Computed values

## G-phase MnAl12, rhenium-for-manganese substitution, substitution level 1/4
WC results
mean density of states in a window of roughly ±0.4 eV centred on E_F: 0.291 states/eV per atom

## inverse perovskite Ti3InN, yttrium-for-titanium substitution, substitution level 1/24
DFT (PBEsol) results
remark: doubtful: the moment doesn't fit the electron count, so bands are partly filled on this k-mesh
total spin moment per cell: 1.243 Bohr magnetons
maximum local spin moment: 0.109 Bohr magnetons

## TiTa2Ge3Si3 (C2), (001) surface plane, 20.0 Å thick
DFT (PBEsol) results
mean density of states in a window of roughly ±0.2 eV centred on E_F: 0.500 states/eV per atom

## epsilon-InSe, palladium-for-selenium substitution (site 1 of 2), substitution level 1/16
r2SCAN+rVV10 results
unit cell dimension a: 4.006 Å
length of lattice vector c: 16.31 Å
average of the 3 shortest interatomic distances from the doping site: 2.667 Å
ΔV_atom/V_atom: -3.795 %

## La3Cu2Zn (P4/mmm), (110) surface plane, 5.1 Å thick
r2SCAN+D4+SOC results
remark: doubtful
mean density of states in a window of roughly ±0.2 eV centred on E_F: 1.190 states/eV per atom

## Zn4SSe2Te (R3m)
vdW-DF3-opt2 results
remark: doubtful: it includes the strain energy of another functional's geometry
formation energy from the elements: -0.62 eV/atom

## ZrNi2Ge3 (I4/mmm), Sn substituting for Ge (7-fold site), 1 in 12
DFT (LDA) results
remark: doubtful: it includes the strain energy of another functional's geometry
substitutional energy: 0.68 eV

## Cr3Ge (Pm-3n), tungsten-for-chromium substitution, substitution level 1/24
GAM results
mean density of states in a window of roughly ±0.4 eV centred on E_F: 0.787 states/eV per atom